Calculated properties

1. SiO2 in a low-density amorphous state, reaction Si-O + H2 → Si-H + H-O of one molecule with one Si-O bond, one 1.61 Å bond taken as typical, in a 146° Si–O–Si linkage with 4 O on the attacked Si and 2 Si on the leaving-group O, once the product has formed: r²SCAN+rVV10 (remark: the glass is a bond-switching model; the attacked bond doesn't fully break) net charge on the attacked Si by Bader partitioning 3.14 e, QTAIM charge of the leaving O atom -1.48 e, Bader charge of the molecule's attacking hydrogen -0.66 e, atoms-in-molecules (AIM) net charge of the transferred hydrogen 0.67 e